{"formula": "W₂Ir₅Pt", "sg": "Amm2, #38", "case": "Ag substitutional on Ir (site 2 of 3), 1 in every 20 substituted", "xc": "r2SCAN meta-GGA", "lattice constant a [Å]": 4.428, "lattice constant b [Å]": 5.538, "lattice constant c [Å]": 9.557, "mean distance from the doped site to its 12 nearest neighbours [Å]": 2.777, "change in volume per atom [%]": 0.512}
{"formula": "TiAg₄", "sg": "I4/m, #87", "case": "(100) face, 6.4 Å thick", "xc": "HSE06 hybrid DFT", "remark": "doubtful: it includes the strain energy of another functional's geometry", "surface energy [J/m2]": 1.53}
{"formula": "YTlGeBr₆", "sg": "P312, #149", "case": "(112̄0) face, 10.8 Å thick", "xc": "r²SCAN+SOC", "remark": "doubtful: it includes the strain energy of another functional's geometry", "surface energy [J/m2]": 0.18}
{"formula": "LaHfP₂", "sg": "R3̄m, #166", "case": "neutral Hf on the La site, 28 atoms/cell", "xc": "MS-PBEl", "density of states within about 0.4 eV of the Fermi level [states/eV per atom]": 0.369}
{"formula": "Mo₃Cr₂N₅", "sg": "P6̄m2, #187", "xc": "r2SCAN meta-GGA", "density of states within about 0.4 eV of the Fermi level [states/eV per atom]": 0.669}
{"formula": "NiPt", "sg": "I41/amd", "case": "(001) surface, 3.8 Å film", "xc": "DFT (PBEsol)", "work function [eV]": 5.56}
{"formula": "Sr2Rh4BiSb3", "sg": "C222", "case": "As substituting for Sb (5-fold site), 1 in 9", "xc": "AM05", "density of states within about 0.4 eV of the Fermi level [states/eV per atom]": 0.663}
{"formula": "Mg5AgIn4", "sg": "P4/mmm", "case": "(110) surface, 4.6 Å film", "xc": "HSE06 hybrid DFT", "density of states within about 0.2 eV of the Fermi level [states/eV per atom]": 0.387}
{"formula": "YTlSeTe", "sg": "P-6m2", "xc": "HSE06 hybrid DFT", "calculated band gap [eV]": 1.45}
{"formula": "Pb₂MgGeSe₄", "sg": "Pmm2, #25", "xc": "PET-OMat-S (machine-learned potential)", "volume [Å³/atom]": 26.1}
{"formula": "In₂Ga₄PAs₅", "sg": "P3m1, #156", "case": "Ge substitutional on In (next to 1 As and 3 P), 1 in every 8 substituted", "xc": "r²SCAN+rVV10", "remark": "doubtful", "substitution energy [eV]": 1.31}
{"formula": "Rb₂KYF₆", "sg": "P2₁/c, #14", "case": "neutral F vacancy defect (site 2 of 3), 40 atoms/cell", "xc": "DFT (PBEsol)", "calculated widest gap near the Fermi level [eV]": 5.346, "calculated gap between filled and empty levels [eV]": 0.533}
{"formula": "InGa₂NAs₂", "sg": "Imm2, #44", "case": "Si substitutional on Ga (next to 4 As), with 25% silicon", "xc": "AM05", "density of states within about 0.4 eV of the Fermi level [states/eV per atom]": 0.192}
{"formula": "Ni₈Au", "sg": "I4/mmm, #139", "xc": "PBEsol+DMFT", "largest lasting moment of a d shell in the paramagnet [μB]": 0.337, "largest instantaneous moment of a d shell [μB]": 1.036}
{"formula": "Ti₂RuRh", "sg": "Fm3̄m, #225", "case": "neutral Ru vacancy defect, 32 atoms/cell", "xc": "DFT-LDA", "density of states within about 0.4 eV of the Fermi level [states/eV per atom]": 0.967}
{"formula": "FePt₃Ga", "sg": "C2/c, #15", "case": "(010) face, 7.2 Å thick", "xc": "HSEsol", "calculated band gap [eV]": 0.00}